DFT results

- NaO₃Ta (Pm-3m), on the lattice of NaUO3: TASK (remark: doubtful) m_e* 0.53 m₀
- Ta2CrS6 (P-31m): LDA density of electronic states g(E) within roughly 0.2 eV on either side of the Fermi level 0.253 states/eV per atom, spin polarization around the Fermi energy -77.31 %, maximum local spin moment 2.126 Bohr magnetons
- LiNbCoAl (F-43m), -2.4% uniaxial strain along [110]: PBEsol atomic volume 12.7 Å3/atom
- ordered In₀.₅Ga₀.₅Se (P3m1): r2SCAN hole conductivity effective mass (directional harmonic mean) 0.282 m₀